DFT results

1. Ta diffusion along the coincidence interface of Mo(001) with TiN(001), domain-matched at 8:9 surface unit cells, 45° twist, TiN carrying strains of -0.7% and -0.7%: RPBE (remark: the same calculation in r2SCAN missed its lab check; an idealized interface; may depend on the cell's width) migration barrier of the Ta interstitial or interstitialcy (along [010]) 1.72 eV, migration barrier of the Ta interstitial or interstitialcy (along [-100]) 1.72 eV